{"formula": "HfO2 (polar orthorhombic, No. 29) doped with Al on 12.5% of cation sites and F on 6.25% of anion sites", "case": "zero stress, single Hf28Al4O60F4 SQS, homogeneous polarization switching via the tetragonal phase", "xc": "DFT-PBEsol", "remark": "not checked against measurements; a more distorted form of the stress-free polar phase is lower; the tetragonal structure is distorted", "ferroelectric switching barrier [meV per formula unit]": 44.8, "ΔE between final and initial polarization states, E_final − E_initial, with dopants kept on their original sites [meV per formula unit]": 29.1, "P_sp (half the switching charge along c) [μC cm⁻²]": 41.1}
{"formula": "β-silicon nitride", "sg": "No. 176", "case": "N vacancy defect adjacent to a C-on-Si substitution (v_N–C_Si), charge -2, spin 1/2, on the N site with 3 Si at a mean 1.74 Å, about C1 symmetry, nucleus: N with 2 Si at 1.62 Å, 2.71 Å from the atom with the most spin", "xc": "PBEsol on HSE06 geometries", "isotropic part of the nitrogen-14 hyperfine tensor [MHz]": 8.58, "nitrogen-14 anisotropic hyperfine parameter (A∥ − a)/2 [MHz]": 1.06, "¹⁴N nuclear quadrupole coupling constant [MHz]": 0.81, "N↑ − N↓ in the atom's Voronoi cell [electrons]": 0.028}
{"formula": "cyclo[CCH(O)CHCCHCH]* → CHCCHCHCCHO* on W(110)", "xc": "optB88-vdW//rev-vdW-DF2", "remark": "the same calculation in rev-vdW-DF2 missed its lab check", "forward activation barrier from the adsorbed reactant [eV]": 0.29}
{"formula": "S-site Ge in free-standing 2H-WS2 single layer", "xc": "hybrid DFT (HSE06)", "remark": "such values missed their lab check", "(1−/0) level relative to the valence band maximum [eV]": 1.32, "(1−/0) level's depth below the conduction band minimum [eV]": 1.04, "ε(0/-1) vs. vacuum [eV]": -4.79, "(2−/1−) level relative to the valence band maximum [eV]": 2.37, "(2−/1−) level's depth below the conduction band minimum [eV]": -0.01, "ε(-1/-2) vs. vacuum [eV]": -3.74}
{"formula": "atomic O adsorbed on fluorinated monoclinic ZrO2(001), with 7.5 bridging F per nm²", "case": "coverage of 0.93 × 10¹⁴ cm⁻²", "xc": "r²SCAN+rVV10", "adsorbate net charge from Bader analysis [e]": -0.63, "adsorption-induced change in vacuum level, ΔE_vac [eV]": 0.01, "magnitude of the net Hirshfeld spin moment on the adsorbate [μ_B]": 0.00}
{"formula": "amorphous SiO2 with 4.1 OH per nm²", "case": "bis(ethylcyclopentadienyl)ruthenium adsorbed on a full inhibitor layer of acetic acid (bound by AcOH + OH* → C2H3O2* + H2O; 3.4 per nm²), 1.45 nm² cell", "xc": "transition-state theory on r²SCAN+rVV10", "remark": "not checked against measurements; one patch of a glass that a learned potential made; the slab has a lower form; with estimated vibrations", "molecular desorption activation energy from the local Arrhenius slope at 250 °C [eV]": 0.70, "log₁₀ of the Arrhenius prefactor for desorption of the intact molecule, in s⁻¹, at 250 °C": 18.2, "log10[k_des,mol (s⁻¹)] at 150 °C": 9.9, "log10[k_des,mol (s⁻¹)] at 250 °C": 11.5, "log10[k_des,mol (s⁻¹)] at 350 °C": 12.6}
{"formula": "gaseous RhF3⁻", "case": "doublet, anion of: rhodium trifluoride", "xc": "r²SCAN-D4//ωB97X-D3(BJ)", "remark": "a ground state's spin is unsure", "quartet–doublet electronic energy gap (E_Q − E_D) [eV]": 0.04}
{"formula": "4H-SiC", "sg": "P63mc", "case": "F on C's site next to a vacancy of C, 4H polytype, charge +1, on the C site with 4 Si at 1.89 Å and the C site with 4 Si at 1.88 to 1.90 Å, atom: F with 1 Si at 1.64 Å, part of the defect", "xc": "r²SCAN ΔSCF", "remark": "such values missed their lab check, which had only other elements", "F 1s core-level binding energy shift relative to substitutional F on the C site in charge state +1 [eV]": -0.85, "initial-state component of the F 1s XPS chemical shift, referenced to fluorine substituting for carbon in the +1 charge state [eV]": -0.87, "F 1s XPS shift due to final-state effects (referenced to fluorine substituting for carbon in the +1 charge state) [eV]": 0.02}
{"formula": "single Al_ad on clean Al2O3(0001) (α phase)", "case": "without surface reaction", "xc": "HSE06+D3(BJ)//r²SCAN+rVV10", "remark": "the same calculation in r2SCAN+rVV10 missed its lab check", "atomic binding energy to the surface, referenced to the atom in vacuum (positive if bound) [eV]": 2.71}
{"formula": "Cu-decorated Σ5 (310)[001] symmetric tilt grain boundary in bcc Mo", "case": "replacing Mo, 6.37 solute atoms per nm²", "xc": "DFT (r2SCAN)", "remark": "the solute changed the boundary's structure", "nearest-neighbor Cu-Mo distance (shortest) [Å]": 2.51, "q_Bader(Cu solute) [e]": -0.69, "dilation normal to the GB plane relative to the clean GB [Å]": -0.43}
{"formula": "Σ19 (331)[1-10] symmetric tilt grain boundary in rock-salt ZrN", "xc": "DFT (r2SCAN)", "remark": "not checked against measurements", "work of separation [J/m2]": 3.09}
{"formula": "gas-phase reaction RuCp2 + HF → RuCpF + CpH", "xc": "PBE0-D3(BJ)", "remark": "not checked against measurements", "ΔH_298K for the reaction [kJ mol⁻¹]": 257.0, "reaction entropy at a temperature of 298 K and a pressure of 1 bar [J/(mol K)]": 70}